compound; space group; method; volume [Å³ per atom]
Cd3ZnTe3Se; R3m; PBE; 32.8
BaMg2N2; P2/m; PBE; 18.5
Hf3WO8; Cmmm; PBE; 12.4
ordered In0.5Ga1.5C3N6; R3, rhombohedral; PBEsol; 12.1